DD-RSH-CAM gives neutral Cuᵢ in zirconium cobalt chloride Zr₆CoCl₁₅ (Im-3m, #229) (44-atom cell) a net spin magnetization integrated over the cell of 1 μ_B. DFT-PBEsol gives neutral Oᵢ in Li₂CrO₂F (P-3m1, #164) (24-atom cell) (remark: not the ground state) a net spin magnetization integrated over the cell of 12 μ_B and a largest local magnetic moment (spin contribution) of 2.517 μ_B. DFT-PBEsol gives Se_O (site 6 of 8) in vanadium gallium oxide V₃GaO₈ (P1, #1) (1 in 24) a net spin magnetization integrated over the cell of 6 μ_B and a largest local magnetic moment (spin contribution) of 0.911 μ_B. DFT-r2SCAN predicts that Zn substituting for Ti in karrooite (MgTi2O5) (Cmcm) (1 in 12) has a net spin magnetization integrated over the cell of 2 μ_B and a largest local magnetic moment (spin contribution) of 0.580 μ_B. DFT-r2SCAN gives H_O (site 1 of 4) in orthorhombic CaGe₂O₅ (1 in 20) a net spin magnetization integrated over the cell of 1 μ_B and a largest local magnetic moment (spin contribution) of 0.279 μ_B. r2SCAN+rVV10 predicts that Co_Si in Cu₂SiS₃ (Cmc2₁, #36) (16.7% Co) (remark: doubtful: the moment doesn't fit the electron count, so bands are partly filled on this k-mesh) has a net spin magnetization integrated over the cell of 2.406 μ_B and a largest local magnetic moment (spin contribution) of 2.079 μ_B. DFT-r2SCAN gives neutral V_In (site 1 of 2) in CrAu₁₂In₃ intermetallic (P4/mmm, #123) (32-atom cell) (remark: doubtful) a net spin magnetization integrated over the cell of 8.602 μ_B. DFT-r2SCAN gives As_S in Rb₃TaS₂Se₂ (Fmm2, #42) (25% As) a net spin magnetization integrated over the cell of 1 μ_B and a largest local magnetic moment (spin contribution) of 0.377 μ_B.